Computed values

When an unsupported 8-cation-layer HfO₂ (001) slab cleaved from the tetragonal P42/nmc phase (indexing cell: 3.6 × 3.6 × 5.2 Å, surface substitution: O → 2 F, count on each face: 2 per 25 Å² cell) is calculated with HSE06 on r²SCAN+rVV10 geometries (remark: this method missed its lab check; it may have no barrier to the lower form; only metastable; the k-mesh can miss a band edge), the E_vac − E_VBM(bulk) averaged over both surfaces is 9.59 eV.